Calculated properties

Formula & Method & Remark & Result \\
\hline
one adsorbed Cu atom at an A-type step (square microfacet) of Cu(111) with an alternating Cu–Sb step edge & transition-state theory on RPBE with r2SCAN+rVV10's prefactor & the same calculation in r2SCAN+rVV10 missed its lab check on barriers; the adatom is metastable, as it's lower once it enters or rearranges the surface; the added element's arrangement is assumed; only a scale, as the barrier is under 3 kT & rate per path of hopping on the terrace (100 °C) 1.4e+11 s⁻¹; rate per path of hopping on the terrace (250 °C) 2.9e+11 s⁻¹; rate per path of hopping on the terrace (400 °C) 4.5e+11 s⁻¹ \\
a single Ru adatom at a B step (with a triangular microfacet), with Mn in every third site of its edge, of Ru(0001) & transition-state theory on RPBE with PBEsol's prefactor & the same calculation in r2SCAN+rVV10 missed its lab check on barriers; functionals disagree on its spin; the added element's arrangement is assumed & rate per path of hopping on the terrace (25 °C) 6.8 s⁻¹; rate per path of hopping on the terrace (100 °C) 1500 s⁻¹; rate per path of hopping on the terrace (250 °C) 760000 s⁻¹; rate per path of hopping on the terrace (400 °C) 2.3e+07 s⁻¹ \\
single Rh adatom at a B-type step on Rh(111) with Bi in every other edge site & transition-state theory on r2SCAN+rVV10 with PBEsol's prefactor & this method missed its lab check on barriers; the slab's magnetism may be an artefact; the added element's arrangement is assumed; only a scale, as the barrier is under 3 kT & rate per path of hopping on the terrace (400 °C) 1.1e+11 s⁻¹ \\
a single Ir adatom at an A step (with a square microfacet), with Ta in every second site of its edge, of Ir(111) & transition-state theory on r2SCAN+rVV10 & this method missed its lab check on barriers; the added element's arrangement is assumed & rate per path of hopping on the terrace (25 °C) 37000 s⁻¹; rate per path of hopping on the terrace (100 °C) 1.4e+06 s⁻¹; rate per path of hopping on the terrace (250 °C) 8.4e+07 s⁻¹; rate per path of hopping on the terrace (400 °C) 8.2e+08 s⁻¹ \\
Mo/Mo(110), single adatom at a close-packed step with alternating Mo and Si edge atoms & transition-state theory on r2SCAN+rVV10 & this method missed its lab check on barriers; the adatom is metastable, as it's lower once it enters or rearranges the surface; the slab's magnetism may be an artefact; the added element's arrangement is assumed & rate per path of hopping on the terrace (25 °C) 58 s⁻¹; rate per path of hopping on the terrace (100 °C) 7600 s⁻¹; rate per path of hopping on the terrace (250 °C) 2e+06 s⁻¹; rate per path of hopping on the terrace (400 °C) 4.3e+07 s⁻¹ \\